Simulation summary

| Crystal | Space group | Case | Functional | Computed band gap [eV] | experiment |
|---|---|---|---|---|---|
| CsHO | Cmc2₁ | - | HSE06 | 5.43 | - |
| MgScCu₂ | P4/mmm | - | HSE03 | 0.00 | - |
| Ca2CdIBr5 | Cm | - | r2SCANh+SOC | 3.74 | - |
| GaAl₅P₅Sb | P3m1 | constrained to the GaAl₅As₅Sb lattice | HISS | 0.93 | - |
| LaAuSi | P6₃/mmc | - | HSE12 | 0.00 | - |
| 2H-SnS₂ | - | +2.4% [0001]/[112̄0] shear strain | PBEsol+D3 | 1.33 | SnS2 (P-3m1): band gap 2.1 eV (n-type) |
| CuAgCdSnSSe₃ | P1 | - | OFR2 | 0.00 | - |
| Rb₄TlF₅ | I4 | - | LMBJ | 6.42 | - |